When an In atom (bonded to 5 O; 2.72 Å from the defect) at an O vacancy (charge 0; the missing O was bonded to 4 In; nearest metals In at 1.8 Å, In at 2.1 Å, In at 2.3 Å, In at 2.7 Å and Ga at 3.7 Å) in amorphous ternary oxide containing indium and gallium in a mole ratio of 2 to 1 is calculated with r²SCAN (remark: such values missed their lab check, which had only other elements; a learned potential made the glass), the QCC C_Q for In-115 is -385 MHz and the electric field gradient asymmetry parameter is 0.39.

When an In atom (bonded to 5 O at 2.10 to 2.37 Å) in amorphous In-Zn oxide (In:Zn = 5:1) (defect-free, quenched sample 6) is calculated with r²SCAN (remark: such values missed their lab check, which had only other elements; a learned potential made the glass), the QCC C_Q for In-115 is 282 MHz and the electric field gradient asymmetry parameter is 0.83.